Computed values

At the r²SCAN level, neutral C_i in Cu3AsTe4 in I-42m (pure-element reservoirs, 32-atom supercell) shows a formation energy of 3.39 eV.
According to r²SCAN, the (100) facet of Sr2IrNiO6 in I4/m (5.5 Å thick film) has a surface energy γ of 1.34 J/m².